According to r²SCAN, Co4Ni8Cu (C2/m) has a closest atom–atom distance of 2.429 Å.